DFT results

rhombohedral Zn₂InPSe₂ in R3m, temperature: 300 by Boltzmann equation in r2SCAN+rVV10 -> average lattice thermal conductivity at room temperature (r2SCAN+rVV10) 13.3 W m⁻¹ K⁻¹, lowest principal lattice thermal conductivity at room temperature from the phonon Boltzmann equation with r2SCAN force constants 12.22 W m⁻¹ K⁻¹, anisotropy factor κ_lat(max)/κ_lat(min) at room temperature from the BTE with the r2SCAN meta-GGA 1.13, mean relative spectral width of the phonon modes at room temperature from Boltzmann transport theory at the r²SCAN level 0.89 %, Wigner coherence term as a fraction of the total lattice thermal conductivity at room temperature (r2SCAN, Boltzmann transport) 0.45 %
rhombohedral Zn₄In₃AlP₄Te₄ in R3m by r²SCAN -> bulk modulus K 60 GPa